First-principles data

r²SCAN predicts that Rh4Sc5Si10 in P4/mbm has a crystal density of 4.95 g/cm³, an energy relative to competing phases of 32 meV atom⁻¹, an energy of cohesion of 5.52 eV per atom and a density of states at the Fermi energy of 0.39 per eV per atom. r²SCAN gives HgMg15B144N16 in R3m a crystal density of 2.80 g/cm³, an energy relative to competing phases of 10 meV atom⁻¹ and an energy of cohesion of 6.06 eV per atom. HSEsol predicts that Mg8ZnBe7Te16 in I-4 has a crystal density of 4.49 g/cm³ and an energy relative to competing phases of 36 meV atom⁻¹. r²SCAN gives Ta2ZnN4 in Cc (non-spin-polarized) a crystal density of 9.58 g/cm³ and an energy of cohesion of 6.22 eV per atom. GGA-PBEsol gives GaIrHf in P-62m a crystal density of 14.90 g/cm³, an energy relative to competing phases of -67 meV atom⁻¹ and a density of states at the Fermi energy of 0.38 per eV per atom. r²SCAN predicts that NiBi17Y6O36 in P1 has a crystal density of 7.66 g/cm³, an energy relative to competing phases of 92 meV atom⁻¹ and an energy of cohesion of 4.69 eV per atom. r²SCAN predicts that Zn2CdO3 in Cc has a crystal density of 6.13 g/cm³, an energy relative to competing phases of 46 meV atom⁻¹ and an energy of cohesion of 3.53 eV per atom. GGA-PBEsol gives Hf4ZnN3 in P63/mmc a crystal density of 12.82 g/cm³, an energy relative to competing phases of 48 meV atom⁻¹ and a density of states at the Fermi energy of 0.38 per eV per atom. r²SCAN gives Al53InN54 in R3 a crystal density of 3.37 g/cm³, an energy relative to competing phases of 6 meV atom⁻¹ and an energy of cohesion of 5.78 eV per atom. r2SCAN+rVV10 gives BiAgBa in P63/mmc a crystal density of 7.68 g/cm³, an energy relative to competing phases of -53 meV atom⁻¹, an energy of cohesion of 3.42 eV per atom and a density of states at the Fermi energy of 0.00 per eV per atom. r2SCAN+rVV10 gives KCOF3 in P21/c a crystal density of 2.60 g/cm³, an energy relative to competing phases of 0 meV atom⁻¹ and an energy of cohesion of 4.54 eV per atom. r²SCAN gives Ho5Sb3 in P63/mcm a crystal density of 9.22 g/cm³ and a density of states at the Fermi energy of 0.67 per eV per atom. r2SCAN+rVV10 gives SnInHo in Cmcm a crystal density of 8.79 g/cm³, an energy relative to competing phases of 44 meV atom⁻¹ and a density of states at the Fermi energy of 0.51 per eV per atom. vdW-DF-cx gives PtS in R-3m a crystal density of 10.85 g/cm³, an energy relative to competing phases of 129 meV atom⁻¹ and a density of states at the Fermi energy of 0.54 per eV per atom. Experimentally, PtS (cooperite, tetragonal, P42/mmc) has a density of 10.04 g/cm³. r²SCAN gives In2S3 in R-3c a crystal density of 4.86 g/cm³, an energy relative to competing phases of 21 meV atom⁻¹ and an energy of cohesion of 3.46 eV per atom. When In2S3 (I41/amd) is measured, the density is 4.63 g/cm³ and the cohesive energy is 3.45 eV per atom (heats of formation). r²SCAN gives Co7Mn in P-6m2 a crystal density of 8.74 g/cm³, an energy relative to competing phases of 131 meV atom⁻¹, an energy of cohesion of 4.47 eV per atom and a density of states at the Fermi energy of 0.84 per eV per atom. r2SCAN+rVV10 gives SrLaPt in Pmmn a crystal density of 6.38 g/cm³, an energy of cohesion of 4.89 eV per atom and a density of states at the Fermi energy of 0.75 per eV per atom. r²SCAN gives Zr4HfN in C2/c a crystal density of 7.75 g/cm³, an energy relative to competing phases of 35 meV atom⁻¹, an energy of cohesion of 6.33 eV per atom and a density of states at the Fermi energy of 0.62 per eV per atom. r²SCAN gives pseudowollastonite-type SrSiO3 a crystal density of 3.65 g/cm³, an energy relative to competing phases of -57 meV atom⁻¹ and an energy of cohesion of 6.25 eV per atom. When SrSiO3 (C2/c) is measured, the density is 3.65 g/cm³ (monoclinic). r²SCAN gives GaYTeO6 in P-31c a crystal density of 5.76 g/cm³, an energy relative to competing phases of -14 meV atom⁻¹ and an energy of cohesion of 5.17 eV per atom. r²SCAN predicts that Ni4Y3As4 in Immm has a crystal density of 7.08 g/cm³, an energy relative to competing phases of 52 meV atom⁻¹, an energy of cohesion of 4.89 eV per atom and a density of states at the Fermi energy of 0.42 per eV per atom. r2SCAN+rVV10 gives chalcopyrite ZnSiAs2 in I-42d a crystal density of 4.75 g/cm³, an energy relative to competing phases of -111 meV atom⁻¹ and an energy of cohesion of 3.42 eV per atom. When ZnSiAs2 (I-42d) is measured, the density is 4.7 g/cm³ (chalcopyrite). r²SCAN predicts that VMnCoGa in F-43m has a crystal density of 7.93 g/cm³, an energy relative to competing phases of 121 meV atom⁻¹, an energy of cohesion of 4.06 eV per atom and a density of states at the Fermi energy of 0.44 per eV per atom. r2SCAN+U predicts that TaCrO4 in Cmmm has a crystal density of 7.57 g/cm³ and an energy relative to competing phases of 24 meV atom⁻¹.